{"compound": "YScCu", "system": "slab model of the (110) surface, film thickness ~12 Å, plane indexed on the ordered lattice, Zn replacing the outermost Cu atoms", "method": "DFT-PBEsol", "density of states within about 0.2 eV of the Fermi level [states/eV per atom]": 1.465}
{"compound": "hexagonal CaAg2In (10-10) surface", "space_group": "No. 194", "system": "d_slab = 8.2 Å", "method": "DFT-PBEsol", "density of states within about 0.2 eV of the Fermi level [states/eV per atom]": 0.587}
{"compound": "Pd2Au2Bi", "system": "(100) film, about 14 Å thick (on the ordered crystal's own axes), with Cu for the outermost Au", "method": "DFT-r2SCAN", "density of states within about 0.2 eV of the Fermi level [states/eV per atom]": 0.419}
{"compound": "rhombohedral Pt2NiSi4 (11-20) surface", "space_group": "No. 166", "system": "d_slab = 9.4 Å", "method": "HSE12s", "density of states within about 0.2 eV of the Fermi level [states/eV per atom]": 0.330}
{"compound": "rhombohedral NiTe (nickel monotelluride)", "space_group": "No. 160", "system": "(11-20)-oriented surface, d_slab = 20.7 Å", "method": "DFT-HSE06", "density of states within about 0.2 eV of the Fermi level [states/eV per atom]": 0.284}
{"compound": "tetragonal Ti2NiZn5 (100) surface", "space_group": "No. 139", "system": "d_slab = 3.8 Å", "method": "DFT-PBEsol", "density of states within about 0.2 eV of the Fermi level [states/eV per atom]": 0.791, "largest spin moment on one atom [μB]": 0.918}
{"compound": "tetragonal UCoP2 (100) surface", "space_group": "No. 129", "system": "d_slab = 3.6 Å", "method": "DFT-r2SCAN", "density of states within about 0.2 eV of the Fermi level [states/eV per atom]": 0.631, "spin polarisation near the Fermi level [%]": 51.65, "largest spin moment on one atom [μB]": 2.220}
{"compound": "trigonal TaVN (11-20) surface", "space_group": "No. 156", "system": "d_slab = 6.0 Å", "method": "DFT-HSE06", "density of states within about 0.2 eV of the Fermi level [states/eV per atom]": 0.476}
{"compound": "C54 titanium disilicide (110) surface", "space_group": "No. 70", "system": "d_slab = 6.2 Å", "method": "DFT-PBEsol", "density of states within about 0.2 eV of the Fermi level [states/eV per atom]": 0.495}
{"compound": "hexagonal TaWGe (10-10) surface", "space_group": "No. 189", "system": "d_slab = 6.1 Å", "method": "v2-sregTM", "density of states within about 0.2 eV of the Fermi level [states/eV per atom]": 0.659}
{"compound": "tetragonal Ti5GeSb2 (101) surface", "space_group": "No. 140", "system": "d_slab = 9.2 Å", "method": "BEEF-vdW", "density of states within about 0.2 eV of the Fermi level [states/eV per atom]": 1.206}
{"compound": "Sr3Zn2Sn2", "space_group": "Immm", "system": "(100) surface, 11.4 Å film", "method": "BEEF-vdW", "density of states within about 0.2 eV of the Fermi level [states/eV per atom]": 0.697}
{"compound": "monoclinic Mg2Ga2Al3", "space_group": "No. 12", "method": "DFT-r2SCAN", "density of states within about 0.2 eV of the Fermi level [states/eV per atom]": 0.263}
{"compound": "tetragonal WMo8", "space_group": "No. 139", "method": "r²SCAN+SOC", "density of states within about 0.2 eV of the Fermi level [states/eV per atom]": 0.539}
{"compound": "YbTl3", "space_group": "Pm-3m", "system": "(111) surface, 10.9 Å film", "method": "MVS", "remark": "doubtful", "density of states within about 0.2 eV of the Fermi level [states/eV per atom]": 0.690}
{"compound": "orthorhombic MgPd2As (001) surface", "space_group": "No. 62", "system": "d_slab = 11.2 Å", "method": "DFT-HSE06", "density of states within about 0.2 eV of the Fermi level [states/eV per atom]": 0.367}
{"compound": "Hf3Ti2In", "space_group": "Cmmm", "system": "(010) surface, 6.6 Å film", "method": "DFT-r2SCAN", "density of states within about 0.2 eV of the Fermi level [states/eV per atom]": 1.977}
{"compound": "MnBiSe2Br", "system": "slab model of the (001) surface, approximately 13 Å thick, with As on the outermost Bi sites", "method": "DFT-PBEsol", "density of states within about 0.2 eV of the Fermi level [states/eV per atom]": 0.260, "spin polarisation near the Fermi level [%]": 70.27, "largest spin moment on one atom [μB]": 4.263}
{"compound": "tetragonal BaCu2P2 (100) surface", "space_group": "No. 129", "system": "d_slab = 4.2 Å", "method": "DFT-HSE06", "density of states within about 0.2 eV of the Fermi level [states/eV per atom]": 0.304}
{"compound": "CrAl3", "system": "slab model of the (0001) surface, approximately 9 Å thick, with Zn on the outermost Al sites", "method": "DFT-r2SCAN", "density of states within about 0.2 eV of the Fermi level [states/eV per atom]": 0.379, "spin polarisation near the Fermi level [%]": 23.77, "largest spin moment on one atom [μB]": 3.876}
{"compound": "Hf2Rh2In", "space_group": "P4/mbm", "system": "(101) surface, 10.3 Å film", "method": "DFT-PBEsol", "remark": "doubtful", "density of states within about 0.2 eV of the Fermi level [states/eV per atom]": 0.652}
{"compound": "ScPd", "system": "(110) film, about 9 Å thick, with Y for the outermost Sc", "method": "mBEEF", "density of states within about 0.2 eV of the Fermi level [states/eV per atom]": 0.776}
{"compound": "hexagonal YNi6Ge6 (10-11) surface", "space_group": "No. 191", "system": "d_slab = 11.5 Å", "method": "DFT (LDA)", "density of states within about 0.2 eV of the Fermi level [states/eV per atom]": 0.669}
{"compound": "In6GaSn2", "space_group": "C2/m", "system": "(100) surface, 6.2 Å film", "method": "optB88-vdW", "remark": "doubtful", "density of states within about 0.2 eV of the Fermi level [states/eV per atom]": 0.408}
{"compound": "monoclinic Hf2RuAu6", "space_group": "No. 12", "method": "DFT (LDA)", "density of states within about 0.2 eV of the Fermi level [states/eV per atom]": 0.363}
{"compound": "YScAsTe", "space_group": "R3m", "system": "(11-20) surface, 6.0 Å film", "method": "HSEsol", "density of states within about 0.2 eV of the Fermi level [states/eV per atom]": 0.464}
{"compound": "monoclinic IrBi2 (001) surface", "space_group": "No. 12", "system": "d_slab = 11.4 Å", "method": "vdW-DF", "density of states within about 0.2 eV of the Fermi level [states/eV per atom]": 0.533}
{"compound": "hexagonal Mo4GaGeC2 (11-20) surface", "space_group": "No. 187", "system": "d_slab = 6.2 Å", "method": "HISS", "density of states within about 0.2 eV of the Fermi level [states/eV per atom]": 0.419}
{"compound": "MnAsSe", "system": "(001) film, about 8 Å thick (on the ordered crystal's own axes)", "method": "DFT-PBEsol", "density of states within about 0.2 eV of the Fermi level [states/eV per atom]": 0.560, "spin polarisation near the Fermi level [%]": -21.07, "largest spin moment on one atom [μB]": 2.446}
{"compound": "Au2Cu8Ge", "space_group": "C2/m", "system": "(110) surface, 9.6 Å film", "method": "DFT (LDA)", "density of states within about 0.2 eV of the Fermi level [states/eV per atom]": 0.386}
{"compound": "tetragonal YbCu2Si2", "space_group": "No. 139", "method": "HISS", "density of states within about 0.2 eV of the Fermi level [states/eV per atom]": 0.240}
{"compound": "ZrCo2Ni4", "system": "slab model of the (101) surface, film thickness ~11 Å, plane indexed on the ordered lattice, Pt replacing the outermost Ni atoms", "method": "DFT-r2SCAN", "density of states within about 0.2 eV of the Fermi level [states/eV per atom]": 0.871, "spin polarisation near the Fermi level [%]": -58.77, "largest spin moment on one atom [μB]": 2.001}